Computed values

Q: What does r2SCAN give for a selenium-on-oxygen substitution in baddeleyite (zirconium oxide) (charge state +2, at the O site coordinated by 3 Zr at 2.05–2.16 Å)?
A: The partial charge q from Bader analysis of one O atom 2.7 Å away from the defect center, the higher in signed value of 2 types there is -1.31 e, the mean QTAIM charge q(O) of 2 atoms 2.8 Å from the centre of the defect is -1.33 e, the atoms-in-molecules (AIM) charge of one oxygen atom 2.9 Å from the defect's center is -1.35 e, the atoms-in-molecules (AIM) charge of one zirconium atom 3.2 Å from the defect's center is 2.62 e, the mean QTAIM charge q(O) of 2 atoms 3.3 Å from the centre of the defect is -1.33 e and the atoms-in-molecules (AIM) charge of one oxygen atom 3.5 Å from the defect's center is -1.29 e.

Task: estimate the r2SCAN result for a calcium-on-aluminum substitution next to a chlorine-on-oxygen substitution in sapphire (aluminium oxide) (net charge 0 e).
Answer: atoms-in-molecules (AIM) charge of one oxygen atom 5.1 Å from the defect's center -1.66 e

Q: What does r2SCAN on r2SCAN+rVV10 geometries give for a surface O atom (bonded to 2 Ga, and to Al of the adsorbate; 0.2 Å below the adsorbate-free surface's top heavy atom; one of 2 alike) beside reacted AlMe2(OiPr) (split into C4H10AlO (on Ga and O) and CH3 (on Ga)) on clean β-Ga2O3(010) slab (adsorbed at an areal density of 0.73/nm²) (remark: the surface is metastable, as it has a lower form; other products may be lower)?
A: The atoms-in-molecules (AIM) charge on O in the ground state is -1.41 e, the Bader atomic charge q(O) in the core-hole final state, hole charge counted is -0.83 e and the spread of the O 1s initial-state shifts across like atoms (highest minus lowest) is 0.05 eV.